rev-vdW-DF2//r2SCAN+rVV10 predicts that butanethiol adsorbed on Ru(0001), with a quarter layer of O in hcp hollows (2×2) (1.01 nm² cell) (remark: not checked against measurements) has an adsorption energy for molecular (undissociated) adsorption, negative if favourable of -1.67 eV. r2SCAN + transition-state theory with a kT/h prefactor predicts that an O vacancy near the interface of amorphous HfO2 on amorphous In2O3 (2.6 Å into the amorphous In2O3 from interface 2, total charge 0, reaction: the O vacancy + H2 → 2 H on its cations) (remark: one path at one site in one model; may include a change elsewhere in the stack; not checked against measurements) has a log10(k_rev/s⁻¹) with zero-point energy correction at 125 °C of -0.4 and a log10(k_rev/s⁻¹) with zero-point energy correction at 400 °C of 5.3. DD-RSH-CAM predicts that interstitial Mo in alpha-AlF3 (R-3c) (remark: a lower state may be missing; less sure for a partly filled d or f shell; the host's gap may be too wide; this method missed its lab check) has an E(3+/2+) - E_VBM of 7.70 eV, an E_CBM - E(3+/2+) of 7.81 eV, an E(2+/1+) - E_VBM of 9.73 eV, an E_CBM - E(2+/1+) of 5.78 eV, an E(1+/0) - E_VBM of 10.68 eV and an E_CBM - E(1+/0) of 4.84 eV. r2SCAN gives an In atom (bonded to 5 O; 3.79 Å from the defect) at an O vacancy holding two H (charge +2; as one H on metal and a hydroxyl; the missing O was bonded to 1 In, 1 Ga and 1 Zn; nearest metals Ga at 1.8 Å, Zn at 2.1 Å, In at 2.1 Å, Ga at 3.0 Å and Zn at 3.6 Å) in amorphous In-Ga-Zn oxide (In:Ga:Zn = 2:1:1) (remark: such values missed their lab check, which had only other elements; a learned potential made the glass; includes a lasting rearrangement of the glass) a quadrupole coupling constant C_Q of ¹¹⁵In of 167 MHz and an electric-field-gradient (EFG) asymmetry η of 0.82. HSE06 ΔSCF on r2SCAN+rVV10 geometries predicts that an F atom (bonded to Si of the surface) of reacted GeF4 (split into F3GeHO (with OH from the slab, with no bond to the surface) and F (on Si)) on (101) surface of α-cristobalite SiO2 with a single-silanol density of 4.9 nm⁻² (coverage 0.61 per nm²) (remark: its lab check passed, but had no case like this; other products may be lower) has a F 1s BE (vs. E_vac of the adsorbate-free surface, one-point calibration to experiment) of 692.52 eV. PBEsol on rescaled r2SCAN geometries (VASP) gives Al vacancy at an intrinsic stacking fault on the (111) plane of cubic Al (Fm-3m) (relative to its site in the bulk) (remark: not checked against measurements) a site energy ΔE in a hexagonal (ABA) stacking environment, 1.2 Å from the central plane of the planar defect of -0.017 eV and a relative energy of the site with local cubic stacking at a distance of 3.5 Å from the middle of the fault of -0.019 eV. r2SCAN gives wurtzite AlN with In on 33.3% of the cation sites ((0001) film at +2% biaxial strain, one quasi-random Al32In16N48 cell, single domain) (remark: not checked against measurements) a 33 component of the piezoelectric stress tensor e of 1.61 C m⁻², a 31 component of the piezoelectric stress tensor e of -0.45 C m⁻², a 15 component of the piezoelectric stress tensor e of -0.25 C m⁻² and an e31,f of -1.00 C m⁻². r2SCAN-D4//ωB97X-D3(BJ) predicts that gaseous MoCp2F2 (name: bis(cyclopentadienyl)difluoromolybdenum) (remark: not checked against measurements) has a first vertical ionization energy of 6.50 eV, an adiabatic ionization energy of 6.17 eV and an electron affinity (adiabatic, anion rearranged) of 1.10 eV. r2SCAN ΔSCF on HSE06 geometries gives a Zn atom (bonded to 4 O at 1.89 to 2.19 Å; 2.9 Å from the defect's centre; 0.4 Å into the amorphous InGa3Zn2O8 from the interface) at an O vacancy with added 2 H (charge +4; 1.1 Å into the amorphous Al2O3 from the interface) in a stack of bilayer of a-Al2O3 on top of a-InGa3Zn2O8 (remark: atoms' shifts narrowly missed their lab check; one small model of the interface; includes a wider rearrangement of the stack; atoms move off their sites; the passivant doesn't stay bonded at the defect) a Zn 2p chemical shift from the average binding energy in the bulk-like region of the amorphous InGa3Zn2O8 in the absence of the defect of 1.89 eV. rev-vdW-DF2 gives SO2/(2×2)-O/Ir(111) with a quarter monolayer of fcc-site O (coverage 0.98 per nm², intact) (remark: a bond of the surface opens) a length of the shortest adsorbate-to-surface S-O bond of 1.56 angstrom. HSE06 on r2SCAN geometries predicts that an In atom (bonded to 4 O; to 5 O without the defect; 2.25 Å from the defect) at an O vacancy (charge 0; the missing O was bonded to 3 In; nearest metals In at 1.4 Å, In at 2.1 Å, In at 2.2 Å, In at 3.2 Å and In at 3.6 Å) in amorphous oxide with a metal composition of In:Ga:Zn = 10:1:1 (remark: such values missed their lab check, which had only other elements; a learned potential made the glass) has a quadrupole coupling constant C_Q of ¹¹⁵In of -297 MHz. transition-state theory on r2SCAN+rVV10 predicts that the reaction O-H* + MoF6 → O-MoF5* + HF (with that O pulled off the surface) on a-HfO2 (6.7 OH/nm²) (1.19 nm² cell, gas at 10 Pa) (remark: this method missed its lab check on sticking probabilities; a higher saddle may lie on the way; a lower path may exist; includes a rearrangement of the surface; one patch of a glass that a learned potential made; other bonds change too; with estimated vibrations) has a log10 of the net rate per site in s⁻¹ at 150 °C, for this reaction in the absence of competing ones of 0.6, a log10 of the net rate per site in s⁻¹ at 250 °C, for this reaction in the absence of competing ones of 2.9, a log10 of the net rate per site in s⁻¹ at 350 °C, for this reaction in the absence of competing ones of 4.0 and a log10 of the net rate per site in s⁻¹ at 450 °C, for this reaction in the absence of competing ones of 4.1. r2SCAN+rVV10 predicts that tetragonal (P42/nmc) Hf0.5Zr0.5O2 with Er on 6.25% of the cation sites and compensating vacancies on 1.56% of the O sites (clamped to the polar phase's (001) plane at 0% biaxial strain, in its own lowest orientation, one quasi-random Hf15Zr15Er2O63 cell) (remark: not checked against measurements; the tetragonal cell is distorted, and is tetragonal only on average) has a direction-averaged optical permittivity of 4.83. HISS predicts that an O vacancy near the interface of amorphous Al2O3 on amorphous In3GaZn2O8 (0.6 Å into the amorphous In3GaZn2O8 from interface 2, at a site bonded to 1 Al + 1 Ga + 1 In) (remark: one site in one model; one charge is only metastable; the glass itself may hold the carrier; not converged with the cell's size; a lower structure may be missing; the same calculation in HSE06 missed its lab check) has a (+2/+1) charge transition level above the VBM of amorphous In3GaZn2O8 of 3.55 eV and a (+2/0) charge transition level above the VBM of amorphous In3GaZn2O8 of 3.26 eV. HSE06 on r2SCAN geometries predicts that an H atom (of a hydroxyl; nearest O at 1.016 and 1.54 Å; its O has Ga at 1.91 Å (which has 4 O), Ga at 1.95 Å (5 O)) at interstitial H (charge +1; as a hydroxyl; nearest metals Ga at 2.3 Å, Ga at 2.5 Å, In at 2.7 Å, In at 3.1 Å and In at 3.3 Å) in amorphous ternary oxide containing indium and gallium in a mole ratio of 2 to 1 (remark: such values missed their lab check, which had only other elements; a learned potential made the glass; includes a lasting rearrangement of the glass) has a ²H quadrupole coupling C_Q (eQV_zz/h) of 0.156 MHz and an electric-field-gradient (EFG) asymmetry η of 0.15. B3LYP-D4/C-PCM gives the second intermediate in Sc–O bond cleavage of Sc(OH)F(H2O)-OSc(OH)2(H2O) (Sc2O3 cluster model) by H3PO4 in water (3 further explicit waters, etchant at 1 mol/L, a path on which the metal first binds the new group; at this point: with the bond whole and a new group other than water on the metal) a distance between the central Sc and the leaving O of 2.535 angstrom.